Simulation summary

beta-gallium oxide, titanium incorporated on the gallium sublattice (TiGa), octahedral Ga site, charge +1, no free-carrier scattering, 1e20 defects/cm³
functional: r2SCAN + T-matrix and Boltzmann transport
remark: this method missed its lab check on dopants that give free carriers; the change in the bonds probably reaches beyond the atoms calculated; the longest shear waves are probably too slow
mean phonon-defect scattering rate τ⁻¹ at 1 THz from the mass perturbation V$_M$ alone: 0.0077 ns⁻¹

InP (indium phosphide), silicon incorporated on the indium sublattice (SiIn), charge +1, no free-carrier scattering, 1e20 defects/cm³
functional: PBEsol (partly with r2SCAN force constants) + T-matrix and Boltzmann transport
remark: the same calculation in r2SCAN missed its lab check on dopants that give free carriers
mean phonon-defect scattering rate τ⁻¹ at 0.5 THz from the mass perturbation V$_M$ alone: 0.032 ns⁻¹
mean phonon-defect scattering rate τ⁻¹ at 1 THz from the mass perturbation V$_M$ alone: 0.61 ns⁻¹
mean phonon-defect scattering rate τ⁻¹ at 1.5 THz from the mass perturbation V$_M$ alone: 4.6 ns⁻¹
mean phonon-defect scattering rate τ⁻¹ at 2 THz from the mass perturbation V$_M$ alone: 26 ns⁻¹
mean phonon-defect scattering rate τ⁻¹ at 3 THz from the mass perturbation V$_M$ alone: 120 ns⁻¹

MgO (magnesium oxide), phosphorus incorporated on the magnesium sublattice (PMg), charge +1, no free-carrier scattering, 1e20 defects/cm³
functional: HSE06 (partly with r2SCAN force constants) + T-matrix and Boltzmann transport
remark: the same calculation in r2SCAN missed its lab check on dopants that give free carriers
mean phonon-defect scattering rate τ⁻¹ at 2 THz from the mass perturbation V$_M$ alone: 0.0072 ns⁻¹
mean phonon-defect scattering rate τ⁻¹ at 3 THz from the mass perturbation V$_M$ alone: 0.041 ns⁻¹
mean phonon-defect scattering rate τ⁻¹ at 4 THz from the mass perturbation V$_M$ alone: 0.16 ns⁻¹
mean phonon-defect scattering rate τ⁻¹ at 6 THz from the mass perturbation V$_M$ alone: 1.5 ns⁻¹
mean phonon-defect scattering rate τ⁻¹ at 8 THz from the mass perturbation V$_M$ alone: 15 ns⁻¹
mean phonon-defect scattering rate τ⁻¹ at 12 THz from the mass perturbation V$_M$ alone: 5.0 ns⁻¹

3C-silicon carbide in No. 216, sulfur incorporated on the carbon sublattice (SC), charge +2, no free-carrier scattering, 1e20 defects/cm³
functional: PBEsol (partly with r2SCAN force constants) + T-matrix and Boltzmann transport
remark: the same calculation in r2SCAN missed its lab check on dopants that give free carriers
mean phonon-defect scattering rate τ⁻¹ at 2 THz from the mass perturbation V$_M$ alone: 0.040 ns⁻¹
mean phonon-defect scattering rate τ⁻¹ at 3 THz from the mass perturbation V$_M$ alone: 0.23 ns⁻¹
mean phonon-defect scattering rate τ⁻¹ at 4 THz from the mass perturbation V$_M$ alone: 0.86 ns⁻¹
mean phonon-defect scattering rate τ⁻¹ at 6 THz from the mass perturbation V$_M$ alone: 7.5 ns⁻¹
mean phonon-defect scattering rate τ⁻¹ at 8 THz from the mass perturbation V$_M$ alone: 32 ns⁻¹
mean phonon-defect scattering rate τ⁻¹ at 12 THz from the mass perturbation V$_M$ alone: 16 ns⁻¹

cubic BN (boron nitride) in No. 216, cobalt incorporated on the boron sublattice (CoB), charge -1, 3 unpaired electrons, no free-carrier scattering, 1e20 defects/cm³
functional: HSE06 (partly with r2SCAN force constants) + T-matrix and Boltzmann transport
remark: the same calculation in r2SCAN missed its lab check on dopants that give free carriers; leaves out scattering by the defect's spin or reorientation
mean phonon-defect scattering rate τ⁻¹ at 3 THz from the mass perturbation V$_M$ alone: 0.38 ns⁻¹
mean phonon-defect scattering rate τ⁻¹ at 4 THz from the mass perturbation V$_M$ alone: 1.4 ns⁻¹
mean phonon-defect scattering rate τ⁻¹ at 6 THz from the mass perturbation V$_M$ alone: 13 ns⁻¹
mean phonon-defect scattering rate τ⁻¹ at 8 THz from the mass perturbation V$_M$ alone: 140 ns⁻¹
mean phonon-defect scattering rate τ⁻¹ at 12 THz from the mass perturbation V$_M$ alone: 160 ns⁻¹
mean phonon-defect scattering rate τ⁻¹ at 16 THz from the mass perturbation V$_M$ alone: 69 ns⁻¹

ZnInGaO4 in R3m, Zr on Ga's site, ordered model, charge +1, no free-carrier scattering, 1e20 defects/cm³
functional: r2SCAN + T-matrix and Boltzmann transport
remark: this method missed its lab check on dopants that give free carriers; the real, disordered material conducts heat much less well
mean phonon-defect scattering rate τ⁻¹ at 0.5 THz from the mass perturbation V$_M$ alone: 0.00054 ns⁻¹
mean phonon-defect scattering rate τ⁻¹ at 1 THz from the mass perturbation V$_M$ alone: 0.0087 ns⁻¹
mean phonon-defect scattering rate τ⁻¹ at 1.5 THz from the mass perturbation V$_M$ alone: 0.048 ns⁻¹
mean phonon-defect scattering rate τ⁻¹ at 2 THz from the mass perturbation V$_M$ alone: 0.15 ns⁻¹
mean phonon-defect scattering rate τ⁻¹ at 3 THz from the mass perturbation V$_M$ alone: 0.33 ns⁻¹
mean phonon-defect scattering rate τ⁻¹ at 4 THz from the mass perturbation V$_M$ alone: 3.1 ns⁻¹

cubic C (carbon) in No. 227, substitutional tellurium atom (TeC), charge -1, 1 unpaired electron, Te relaxed off the site, no free-carrier scattering, 1e20 defects/cm³
functional: HSE06 (partly with r2SCAN force constants) + T-matrix and Boltzmann transport
remark: the same calculation in r2SCAN missed its lab check on dopants that give free carriers; leaves out scattering by the defect's spin or reorientation; from a small supercell, whose images affect the defect strongly
mean phonon-defect scattering rate τ⁻¹ at 4 THz from the mass perturbation V$_M$ alone: 7.1 ns⁻¹
mean phonon-defect scattering rate τ⁻¹ at 6 THz from the mass perturbation V$_M$ alone: 140 ns⁻¹
mean phonon-defect scattering rate τ⁻¹ at 8 THz from the mass perturbation V$_M$ alone: 890 ns⁻¹
mean phonon-defect scattering rate τ⁻¹ at 12 THz from the mass perturbation V$_M$ alone: 100 ns⁻¹
mean phonon-defect scattering rate τ⁻¹ at 16 THz from the mass perturbation V$_M$ alone: 60 ns⁻¹
mean phonon-defect scattering rate τ⁻¹ at 24 THz from the mass perturbation V$_M$ alone: 75 ns⁻¹

ZnO (zinc oxide), arsenic incorporated on the oxygen sublattice (AsO), charge -1, no free-carrier scattering, 1e20 defects/cm³
functional: r2SCAN + T-matrix and Boltzmann transport
remark: this method missed its lab check on dopants that give free carriers; the longest shear waves are probably too slow
mean phonon-defect scattering rate τ⁻¹ at 0.5 THz from the mass perturbation V$_M$ alone: 0.010 ns⁻¹
mean phonon-defect scattering rate τ⁻¹ at 1 THz from the mass perturbation V$_M$ alone: 0.16 ns⁻¹

baddeleyite-type hafnium oxide, carbon incorporated on the hafnium sublattice (CHf), neutral, C relaxed off the site, like an interstitial beside a vacancy, 1e20 defects/cm³
functional: r2SCAN + T-matrix and Boltzmann transport
remark: this method missed its lab check; the host's anharmonic force constants fit less well than usual
mean phonon-defect scattering rate τ⁻¹ at 1.5 THz from the mass perturbation V$_M$ alone: 0.86 ns⁻¹
mean phonon-defect scattering rate τ⁻¹ at 2 THz from the mass perturbation V$_M$ alone: 2.6 ns⁻¹
mean phonon-defect scattering rate τ⁻¹ at 3 THz from the mass perturbation V$_M$ alone: 14 ns⁻¹
mean phonon-defect scattering rate τ⁻¹ at 4 THz from the mass perturbation V$_M$ alone: 39 ns⁻¹
mean phonon-defect scattering rate τ⁻¹ at 6 THz from the mass perturbation V$_M$ alone: 52 ns⁻¹
mean phonon-defect scattering rate τ⁻¹ at 8 THz from the mass perturbation V$_M$ alone: 16 ns⁻¹

α-alumina, copper incorporated on the aluminum sublattice (CuAl), neutral, 2 unpaired electrons, 1e20 defects/cm³
functional: PBEsol (partly with r2SCAN force constants) + T-matrix and Boltzmann transport
remark: the same calculation in r2SCAN missed its lab check; leaves out scattering by the defect's spin or reorientation
mean phonon-defect scattering rate τ⁻¹ at 2 THz from the mass perturbation V$_M$ alone: 0.17 ns⁻¹
mean phonon-defect scattering rate τ⁻¹ at 3 THz from the mass perturbation V$_M$ alone: 1.1 ns⁻¹
mean phonon-defect scattering rate τ⁻¹ at 4 THz from the mass perturbation V$_M$ alone: 5.3 ns⁻¹
mean phonon-defect scattering rate τ⁻¹ at 6 THz from the mass perturbation V$_M$ alone: 92 ns⁻¹
mean phonon-defect scattering rate τ⁻¹ at 8 THz from the mass perturbation V$_M$ alone: 75 ns⁻¹
mean phonon-defect scattering rate τ⁻¹ at 12 THz from the mass perturbation V$_M$ alone: 33 ns⁻¹

GaAs (gallium arsenide), tungsten incorporated on the gallium sublattice (WGa), charge +1, 2 unpaired electrons, no free-carrier scattering, 1e20 defects/cm³
functional: r2SCAN + T-matrix and Boltzmann transport
remark: this method missed its lab check on dopants that give free carriers; leaves out scattering by the defect's spin or reorientation
mean phonon-defect scattering rate τ⁻¹ at 0.5 THz from the mass perturbation V$_M$ alone: 0.032 ns⁻¹
mean phonon-defect scattering rate τ⁻¹ at 1 THz from the mass perturbation V$_M$ alone: 0.85 ns⁻¹
mean phonon-defect scattering rate τ⁻¹ at 1.5 THz from the mass perturbation V$_M$ alone: 16 ns⁻¹
mean phonon-defect scattering rate τ⁻¹ at 2 THz from the mass perturbation V$_M$ alone: 61 ns⁻¹
mean phonon-defect scattering rate τ⁻¹ at 3 THz from the mass perturbation V$_M$ alone: 23 ns⁻¹
mean phonon-defect scattering rate τ⁻¹ at 4 THz from the mass perturbation V$_M$ alone: 7.9 ns⁻¹

zinc-blende InAs in F-43m, C on As's site, charge -1, no free-carrier scattering, 1e20 defects/cm³
functional: r2SCAN + T-matrix and Boltzmann transport
remark: this method missed its lab check on dopants that give free carriers; the host's gap nearly or wholly closes in this functional
mean phonon-defect scattering rate τ⁻¹ at 0.5 THz from the mass perturbation V$_M$ alone: 0.018 ns⁻¹
mean phonon-defect scattering rate τ⁻¹ at 1 THz from the mass perturbation V$_M$ alone: 0.38 ns⁻¹
mean phonon-defect scattering rate τ⁻¹ at 1.5 THz from the mass perturbation V$_M$ alone: 4.1 ns⁻¹
mean phonon-defect scattering rate τ⁻¹ at 2 THz from the mass perturbation V$_M$ alone: 8.4 ns⁻¹

zinc-blende Ge$_{0.5}$Si$_{0.5}$, niobium incorporated on the germanium sublattice (NbGe), ordered model, charge -1, 2 unpaired electrons, no free-carrier scattering, 1e20 defects/cm³
functional: PBEsol (partly with r2SCAN force constants) + T-matrix and Boltzmann transport
remark: the same calculation in r2SCAN missed its lab check on dopants that give free carriers; leaves out scattering by the defect's spin or reorientation; from a small supercell, whose images affect the defect strongly; the real, disordered material conducts heat much less well
mean phonon-defect scattering rate τ⁻¹ at 0.5 THz from the mass perturbation V$_M$ alone: 0.00095 ns⁻¹
mean phonon-defect scattering rate τ⁻¹ at 1 THz from the mass perturbation V$_M$ alone: 0.018 ns⁻¹
mean phonon-defect scattering rate τ⁻¹ at 1.5 THz from the mass perturbation V$_M$ alone: 0.12 ns⁻¹
mean phonon-defect scattering rate τ⁻¹ at 2 THz from the mass perturbation V$_M$ alone: 0.86 ns⁻¹
mean phonon-defect scattering rate τ⁻¹ at 3 THz from the mass perturbation V$_M$ alone: 7.1 ns⁻¹
mean phonon-defect scattering rate τ⁻¹ at 4 THz from the mass perturbation V$_M$ alone: 5.3 ns⁻¹

wurtzite GaN in P63mc, Ti on Ga's site, charge +1, no free-carrier scattering, 1e20 defects/cm³
functional: r2SCAN + T-matrix and Boltzmann transport
remark: this method missed its lab check on dopants that give free carriers
mean phonon-defect scattering rate τ⁻¹ at 1 THz from the mass perturbation V$_M$ alone: 0.0044 ns⁻¹
mean phonon-defect scattering rate τ⁻¹ at 1.5 THz from the mass perturbation V$_M$ alone: 0.022 ns⁻¹
mean phonon-defect scattering rate τ⁻¹ at 2 THz from the mass perturbation V$_M$ alone: 0.073 ns⁻¹
mean phonon-defect scattering rate τ⁻¹ at 3 THz from the mass perturbation V$_M$ alone: 0.40 ns⁻¹
mean phonon-defect scattering rate τ⁻¹ at 4 THz from the mass perturbation V$_M$ alone: 1.8 ns⁻¹
mean phonon-defect scattering rate τ⁻¹ at 6 THz from the mass perturbation V$_M$ alone: 14 ns⁻¹

AlN (aluminum nitride), platinum incorporated on the aluminum sublattice (PtAl), charge -3, Pt relaxed off the site, no free-carrier scattering, 1e20 defects/cm³
functional: HSE06 (partly with r2SCAN force constants) + T-matrix and Boltzmann transport
remark: the same calculation in r2SCAN missed its lab check on dopants that give free carriers
mean phonon-defect scattering rate τ⁻¹ at 2 THz from the mass perturbation V$_M$ alone: 9.0 ns⁻¹
mean phonon-defect scattering rate τ⁻¹ at 3 THz from the mass perturbation V$_M$ alone: 190 ns⁻¹
mean phonon-defect scattering rate τ⁻¹ at 4 THz from the mass perturbation V$_M$ alone: 500 ns⁻¹
mean phonon-defect scattering rate τ⁻¹ at 6 THz from the mass perturbation V$_M$ alone: 83 ns⁻¹
mean phonon-defect scattering rate τ⁻¹ at 8 THz from the mass perturbation V$_M$ alone: 57 ns⁻¹
mean phonon-defect scattering rate τ⁻¹ at 12 THz from the mass perturbation V$_M$ alone: 76 ns⁻¹

beta-silicon nitride, aluminum incorporated on the silicon sublattice (AlSi), charge -1, no free-carrier scattering, 1e20 defects/cm³
functional: r2SCAN + T-matrix and Boltzmann transport
remark: this method missed its lab check on dopants that give free carriers; this method makes the pure crystal's conductivity far too high
mean phonon-defect scattering rate τ⁻¹ at 2 THz from the mass perturbation V$_M$ alone: 0.00020 ns⁻¹
mean phonon-defect scattering rate τ⁻¹ at 3 THz from the mass perturbation V$_M$ alone: 0.0014 ns⁻¹
mean phonon-defect scattering rate τ⁻¹ at 4 THz from the mass perturbation V$_M$ alone: 0.0034 ns⁻¹
mean phonon-defect scattering rate τ⁻¹ at 6 THz from the mass perturbation V$_M$ alone: 0.023 ns⁻¹
mean phonon-defect scattering rate τ⁻¹ at 8 THz from the mass perturbation V$_M$ alone: 0.086 ns⁻¹
mean phonon-defect scattering rate τ⁻¹ at 12 THz from the mass perturbation V$_M$ alone: 0.12 ns⁻¹

bixbyite indium oxide, iron incorporated on the indium sublattice (FeIn), S6-symmetric In site, neutral, 5 unpaired electrons, 1e20 defects/cm³
functional: PBEsol (partly with r2SCAN force constants) + T-matrix and Boltzmann transport
remark: the same calculation in r2SCAN missed its lab check; leaves out scattering by the defect's spin or reorientation
mean phonon-defect scattering rate τ⁻¹ at 0.5 THz from the mass perturbation V$_M$ alone: 0.0044 ns⁻¹
mean phonon-defect scattering rate τ⁻¹ at 1 THz from the mass perturbation V$_M$ alone: 0.069 ns⁻¹
mean phonon-defect scattering rate τ⁻¹ at 1.5 THz from the mass perturbation V$_M$ alone: 0.35 ns⁻¹
mean phonon-defect scattering rate τ⁻¹ at 2 THz from the mass perturbation V$_M$ alone: 1.2 ns⁻¹
mean phonon-defect scattering rate τ⁻¹ at 3 THz from the mass perturbation V$_M$ alone: 11 ns⁻¹
mean phonon-defect scattering rate τ⁻¹ at 4 THz from the mass perturbation V$_M$ alone: 24 ns⁻¹

AlSb (aluminum antimonide), tin incorporated on the antimony sublattice (SnSb), charge -1, no free-carrier scattering, 1e20 defects/cm³
functional: HSE06 (partly with r2SCAN force constants) + T-matrix and Boltzmann transport
remark: the same calculation in r2SCAN missed its lab check on dopants that give free carriers; the change in the bonds probably reaches beyond the atoms calculated
mean phonon-defect scattering rate τ⁻¹ at 0.5 THz from the mass perturbation V$_M$ alone: 4e-05 ns⁻¹
mean phonon-defect scattering rate τ⁻¹ at 1 THz from the mass perturbation V$_M$ alone: 0.00080 ns⁻¹
mean phonon-defect scattering rate τ⁻¹ at 1.5 THz from the mass perturbation V$_M$ alone: 0.0078 ns⁻¹
mean phonon-defect scattering rate τ⁻¹ at 2 THz from the mass perturbation V$_M$ alone: 0.048 ns⁻¹
mean phonon-defect scattering rate τ⁻¹ at 3 THz from the mass perturbation V$_M$ alone: 0.083 ns⁻¹

AlAs (aluminum arsenide), carbon incorporated on the aluminum sublattice (CAl), charge -1, no free-carrier scattering, 1e20 defects/cm³
functional: r2SCAN + T-matrix and Boltzmann transport
remark: this method missed its lab check on dopants that give free carriers
mean phonon-defect scattering rate τ⁻¹ at 0.5 THz from the mass perturbation V$_M$ alone: 0.00062 ns⁻¹
mean phonon-defect scattering rate τ⁻¹ at 1 THz from the mass perturbation V$_M$ alone: 0.011 ns⁻¹
mean phonon-defect scattering rate τ⁻¹ at 1.5 THz from the mass perturbation V$_M$ alone: 0.062 ns⁻¹
mean phonon-defect scattering rate τ⁻¹ at 2 THz from the mass perturbation V$_M$ alone: 0.26 ns⁻¹
mean phonon-defect scattering rate τ⁻¹ at 3 THz from the mass perturbation V$_M$ alone: 2.6 ns⁻¹
mean phonon-defect scattering rate τ⁻¹ at 4 THz from the mass perturbation V$_M$ alone: 3.7 ns⁻¹

rutile tin dioxide, indium incorporated on the tin sublattice (InSn), charge -1, no free-carrier scattering, 1e20 defects/cm³
functional: PBEsol (partly with r2SCAN force constants) + T-matrix and Boltzmann transport
remark: the same calculation in r2SCAN missed its lab check on dopants that give free carriers
mean phonon-defect scattering rate τ⁻¹ at 1.5 THz from the mass perturbation V$_M$ alone: 0.0011 ns⁻¹
mean phonon-defect scattering rate τ⁻¹ at 2 THz from the mass perturbation V$_M$ alone: 0.0046 ns⁻¹
mean phonon-defect scattering rate τ⁻¹ at 3 THz from the mass perturbation V$_M$ alone: 0.062 ns⁻¹
mean phonon-defect scattering rate τ⁻¹ at 4 THz from the mass perturbation V$_M$ alone: 0.12 ns⁻¹
mean phonon-defect scattering rate τ⁻¹ at 6 THz from the mass perturbation V$_M$ alone: 0.088 ns⁻¹
mean phonon-defect scattering rate τ⁻¹ at 8 THz from the mass perturbation V$_M$ alone: 0.15 ns⁻¹

m-zirconia, nitrogen incorporated on the oxygen sublattice (NO), threefold O site, charge -1, no free-carrier scattering, 1e20 defects/cm³
functional: HSE06 (partly with r2SCAN force constants) + T-matrix and Boltzmann transport
remark: the same calculation in r2SCAN missed its lab check on dopants that give free carriers; the host's anharmonic force constants fit less well than usual
mean phonon-defect scattering rate τ⁻¹ at 1.5 THz from the mass perturbation V$_M$ alone: 0.00024 ns⁻¹
mean phonon-defect scattering rate τ⁻¹ at 2 THz from the mass perturbation V$_M$ alone: 0.00078 ns⁻¹
mean phonon-defect scattering rate τ⁻¹ at 3 THz from the mass perturbation V$_M$ alone: 0.0043 ns⁻¹
mean phonon-defect scattering rate τ⁻¹ at 4 THz from the mass perturbation V$_M$ alone: 0.040 ns⁻¹
mean phonon-defect scattering rate τ⁻¹ at 6 THz from the mass perturbation V$_M$ alone: 0.43 ns⁻¹
mean phonon-defect scattering rate τ⁻¹ at 8 THz from the mass perturbation V$_M$ alone: 2.8 ns⁻¹

Ge (germanium), substitutional titanium atom (TiGe), neutral, 1e20 defects/cm³
functional: r2SCAN + T-matrix and Boltzmann transport
remark: this method missed its lab check
mean phonon-defect scattering rate τ⁻¹ at 0.5 THz from the mass perturbation V$_M$ alone: 0.0013 ns⁻¹
mean phonon-defect scattering rate τ⁻¹ at 1 THz from the mass perturbation V$_M$ alone: 0.022 ns⁻¹
mean phonon-defect scattering rate τ⁻¹ at 1.5 THz from the mass perturbation V$_M$ alone: 0.14 ns⁻¹
mean phonon-defect scattering rate τ⁻¹ at 2 THz from the mass perturbation V$_M$ alone: 1.0 ns⁻¹
mean phonon-defect scattering rate τ⁻¹ at 3 THz from the mass perturbation V$_M$ alone: 4.7 ns⁻¹
mean phonon-defect scattering rate τ⁻¹ at 4 THz from the mass perturbation V$_M$ alone: 3.1 ns⁻¹

GaSb (gallium antimonide), tellurium incorporated on the antimony sublattice (TeSb), charge +1, no free-carrier scattering, 1e20 defects/cm³
functional: HSE06 (partly with r2SCAN force constants) + T-matrix and Boltzmann transport
remark: the same calculation in r2SCAN missed its lab check on dopants that give free carriers
mean phonon-defect scattering rate τ⁻¹ at 0.5 THz from the mass perturbation V$_M$ alone: 0.00012 ns⁻¹
mean phonon-defect scattering rate τ⁻¹ at 1 THz from the mass perturbation V$_M$ alone: 0.0026 ns⁻¹
mean phonon-defect scattering rate τ⁻¹ at 1.5 THz from the mass perturbation V$_M$ alone: 0.039 ns⁻¹
mean phonon-defect scattering rate τ⁻¹ at 2 THz from the mass perturbation V$_M$ alone: 0.13 ns⁻¹
mean phonon-defect scattering rate τ⁻¹ at 3 THz from the mass perturbation V$_M$ alone: 0.034 ns⁻¹

Si (silicon), substitutional nickel atom (NiSi), neutral, 1e20 defects/cm³
functional: r2SCAN + T-matrix and Boltzmann transport
remark: this method missed its lab check; the change in the bonds probably reaches beyond the atoms calculated; rough, as its electronic state depends on the k-points; rough, as an atom is too loosely held to be harmonic
mean phonon-defect scattering rate τ⁻¹ at 1 THz from the mass perturbation V$_M$ alone: 0.033 ns⁻¹
mean phonon-defect scattering rate τ⁻¹ at 1.5 THz from the mass perturbation V$_M$ alone: 0.19 ns⁻¹
mean phonon-defect scattering rate τ⁻¹ at 2 THz from the mass perturbation V$_M$ alone: 0.76 ns⁻¹
mean phonon-defect scattering rate τ⁻¹ at 3 THz from the mass perturbation V$_M$ alone: 11 ns⁻¹
mean phonon-defect scattering rate τ⁻¹ at 4 THz from the mass perturbation V$_M$ alone: 50 ns⁻¹
mean phonon-defect scattering rate τ⁻¹ at 6 THz from the mass perturbation V$_M$ alone: 27 ns⁻¹

zinc-blende BP in F-43m, As on P's site, neutral, 1e20 defects/cm³
functional: r2SCAN + T-matrix and Boltzmann transport
remark: this method missed its lab check
mean phonon-defect scattering rate τ⁻¹ at 1.5 THz from the mass perturbation V$_M$ alone: 0.075 ns⁻¹
mean phonon-defect scattering rate τ⁻¹ at 2 THz from the mass perturbation V$_M$ alone: 0.26 ns⁻¹
mean phonon-defect scattering rate τ⁻¹ at 3 THz from the mass perturbation V$_M$ alone: 1.7 ns⁻¹
mean phonon-defect scattering rate τ⁻¹ at 4 THz from the mass perturbation V$_M$ alone: 8.6 ns⁻¹
mean phonon-defect scattering rate τ⁻¹ at 6 THz from the mass perturbation V$_M$ alone: 170 ns⁻¹
mean phonon-defect scattering rate τ⁻¹ at 8 THz from the mass perturbation V$_M$ alone: 85 ns⁻¹

InN (indium nitride), phosphorus incorporated on the indium sublattice (PIn), charge +2, no free-carrier scattering, 1e20 defects/cm³
functional: HSE06 (partly with r2SCAN force constants) + T-matrix and Boltzmann transport
remark: the same calculation in r2SCAN missed its lab check on dopants that give free carriers
mean phonon-defect scattering rate τ⁻¹ at 0.5 THz from the mass perturbation V$_M$ alone: 0.0093 ns⁻¹
mean phonon-defect scattering rate τ⁻¹ at 1 THz from the mass perturbation V$_M$ alone: 0.14 ns⁻¹
mean phonon-defect scattering rate τ⁻¹ at 1.5 THz from the mass perturbation V$_M$ alone: 0.67 ns⁻¹
mean phonon-defect scattering rate τ⁻¹ at 2 THz from the mass perturbation V$_M$ alone: 2.0 ns⁻¹
mean phonon-defect scattering rate τ⁻¹ at 3 THz from the mass perturbation V$_M$ alone: 16 ns⁻¹
mean phonon-defect scattering rate τ⁻¹ at 4 THz from the mass perturbation V$_M$ alone: 42 ns⁻¹